Simulation summary

the reaction Al(EtCp)(CH3)2* → Al(EtCp)(CH3)* + CH3* on Al/Ni-terminated NiAl(110) was studied in harmonic transition-state theory on optB88-vdW//rev-vdW-DF2 (remark: the same calculation in rev-vdW-DF2 missed its lab check on barriers; an adsorbate's ring lies on the surface, and has nearly left its metal), where its log10 of the rate constant of the forward reaction in s⁻¹ at 200 °C equals 13.0, its log10 of the rate constant of the forward reaction in s⁻¹ at 300 °C equals 13.1 and its log10 of the rate constant of the forward reaction in s⁻¹ at 400 °C equals 13.1. the reaction Ni(CH2CHCH2)2* → Ni(CH2CHCH2)(CH2CCH2)* + H* on Ni-terminated δ-Ni2Si(100) (axes b < a < c) precovered with 6.7 CH3 per nm² (slab area 1.05 × 10⁻¹⁴ cm² per cell) was studied in harmonic transition-state theory on rev-vdW-DF2 (remark: this method missed its lab check on clean surfaces' barriers; the layer rearranges into a higher form than its reference, and a lower one may exist; may be too fast, as any rise to the separated fragments isn't counted), where its log10 of the rate constant of the forward reaction in s⁻¹ at 200 °C equals 1.2, its log10 of the rate constant of the forward reaction in s⁻¹ at 300 °C equals 3.1, its log10 of the rate constant of the forward reaction in s⁻¹ at 400 °C equals 4.5 and its log₁₀ of the reaction probability per gas-surface collision at 300 °C, without blocking by the layer equals -9.6. the reaction Ti(N(CH3)2)2(NH2)(Cp)* → Ti(HN(CH3)2)(N(CH3)2)Cp(NH)* on N/Ti-terminated TiN(100) was studied in harmonic transition-state theory on optB88-vdW//rev-vdW-DF2 (remark: the same calculation in rev-vdW-DF2 missed its lab check on barriers; further bonds break past the saddle), where its log10 of the rate constant of the forward reaction in s⁻¹ at 200 °C equals -4.4, its log10 of the rate constant of the forward reaction in s⁻¹ at 300 °C equals -1.4, its log10 of the rate constant of the forward reaction in s⁻¹ at 400 °C equals 0.6 and its base-10 logarithm of the reverse reaction rate constant in s⁻¹ at 300 °C equals 2.3. Within harmonic transition-state theory on r2SCAN+rVV10//rev-vdW-DF2, the reaction CH3CH(CH3)OH* → CH3CH(CH2)OH* + H* on Ru(0001) precovered with 4.9 C2H5 per nm² (1.02 nm² cell) (remark: the same calculation in rev-vdW-DF2 missed its lab check on clean surfaces' barriers; the layer has a lower arrangement that the search missed; the search may have missed a lower arrangement of the layer; may be too fast, as any rise to the separated fragments isn't counted) is found to have a log10 of the rate constant of the forward reaction in s⁻¹ at 200 °C of 4.5, a log10 of the rate constant of the forward reaction in s⁻¹ at 300 °C of 5.8 and a log10 of the rate constant of the forward reaction in s⁻¹ at 400 °C of 6.8. the splitting of surface-bound Ni(CH2CHCH2)2 into surface-bound Ni(CH2CHCH2)(CH2CHCH) and H on the Ni/Si-terminated (111) face of NiSi already carrying 5.2 adsorbed iodine atoms per square nanometer (slab area 1.16 × 10⁻¹⁴ cm² per cell) was studied in harmonic transition-state theory on optB88-vdW//rev-vdW-DF2 (remark: the same calculation in rev-vdW-DF2 missed its lab check on clean surfaces' barriers; the layer rearranges into a higher form than its reference, and a lower one may exist; may be too fast, as any rise to the separated fragments isn't counted), where its log10 of the rate constant of the forward reaction in s⁻¹ at 200 °C equals 4.0, its log10 of the rate constant of the forward reaction in s⁻¹ at 300 °C equals 5.7, its log10 of the rate constant of the forward reaction in s⁻¹ at 400 °C equals 6.9 and its log₁₀ of the reaction probability per gas-surface collision at 300 °C, without blocking by the layer equals -7.5. Within harmonic transition-state theory on rev-vdW-DF2, the reaction CoO(Cp)* → Co(Cp)* + O* on Co(0001) (remark: this method missed its lab check on barriers) is found to have a log10 of the rate constant of the forward reaction in s⁻¹ at 200 °C of 8.4, a log10 of the rate constant of the forward reaction in s⁻¹ at 300 °C of 9.2, a log10 of the rate constant of the forward reaction in s⁻¹ at 400 °C of 9.8 and a base-10 logarithm of the per-site reverse rate constant in s⁻¹ at 300 °C and unit coverages of 8.9. Within harmonic transition-state theory on RPBE//rev-vdW-DF2, the H-transfer step from adsorbed CH2CHCH to the Pt(111) surface, CH2CHCH* → CH2CHC* + H* is found to have a log10 of the rate constant of the forward reaction in s⁻¹ at 200 °C of 8.1, a log10 of the rate constant of the forward reaction in s⁻¹ at 300 °C of 9.0, a log10 of the rate constant of the forward reaction in s⁻¹ at 400 °C of 9.7 and a base-10 logarithm of the per-site reverse rate constant in s⁻¹ at 300 °C and unit coverages of 7.5. Within harmonic transition-state theory on optB88-vdW//rev-vdW-DF2, *AlH2F → *AlHF + *H on the Al/Ru-terminated RuAl(110) facet (remark: the same calculation in rev-vdW-DF2 missed its lab check on barriers) is found to have a log10 of the rate constant of the forward reaction in s⁻¹ at 200 °C of 12.3, a log10 of the rate constant of the forward reaction in s⁻¹ at 300 °C of 12.4, a log10 of the rate constant of the forward reaction in s⁻¹ at 400 °C of 12.6 and a log₁₀ of the surface reaction probability per collision from the gas phase at 300 °C of 0.0.